DFT results

Task: estimate the r2SCAN result for Sc₂RuZn₃ (R3̄m).
Answer: density of states at the Fermi level 0.56 per eV per atom